Crystal	Space group	Case	Theory	Remark	Mean electron effective mass [m_e]
MgGeTeO6	P312	-	PBEsol	-	0.35
YTaO4	C2/m, monoclinic	-	r2SCAN	-	1.09
Cd3PbSeTe3	R3m, rhombohedral	-	PBEsol	-	0.20
Li2SiN2	I4/mmm, tetragonal	on the lattice of Li2CN2	LDA	-	0.28
ZrSi5N8	R-3m	-	PBEsol	-	0.47
CsKPdH2	I4mm, tetragonal	-	MGGAC	-	0.42
SnSi2Ge2O9	C2, monoclinic	-	HISS	doubtful	1.54
MgCdZn2Se4	I-42m, tetragonal	-	r2SCAN	-	0.15
ordered Sn2.5Ge0.5C2	I-4, tetragonal	-	HSE06	-	0.07
Sc2InYN4	C2/m, monoclinic	-	r2SCAN	-	0.43
Na2InGaH4	Amm2, orthorhombic	-	r2SCAN	doubtful	0.33
Cu2ZnI3Cl	Cm, monoclinic	-	GFN1-xTB (tight binding)	doubtful	0.30
Cs2Ag2HfS4	C222, orthorhombic	-	EV93	-	0.42
BaAl2S4	I422, tetragonal	-	LDA	-	0.58
HgMg4S5	I-4m2	-	rev-vdW-DF2	-	0.23
MgCd3SeTeS2	Amm2, orthorhombic	-	PBEsol	-	0.10
Cs2MoOF5	I4mm, tetragonal	-	r2SCAN	-	5.57
LiAlS2	R-3m, rhombohedral	-	r2SCAN+D4	-	0.52
KInO2	P-3m1	-	rMGGAC	-	0.35
Fr2K2OCl2	I4/mmm, tetragonal	-	r2SCAN	-	0.37
La6MoO12	R-3, rhombohedral	-	r2SCAN	doubtful	5.52
Ga5NP4	Imm2, orthorhombic	-	r2SCAN	-	0.13
Ga2AlAsSe3	Cm, monoclinic	-	PBEsol	-	0.10
InGaAl3Sb5	R3m, rhombohedral	-	r2SCAN+rVV10	-	0.07
ordered BeAs0.5P3.5	P1, triclinic	-	TM	-	0.65
IrPTe	P2_13, cubic	-	r2SCAN	-	0.67
Pb2CdSe2Te	P3m1, trigonal	-	r2SCAN	-	0.21
KIrO2	P63/mmc	-	r2SCAN	doubtful: two programs disagree under PBEsol	1.30
SrCa5O6	C2/m, monoclinic	-	r2SCAN	doubtful	0.56
Ag2RaSiS4	I-42m, tetragonal	-	OFR2	-	0.23
NaAsTe2	R3m, rhombohedral	-	PBEsol+D3(BJ)	-	0.11
Y4In2O9	Cm, monoclinic	-	WC	-	0.35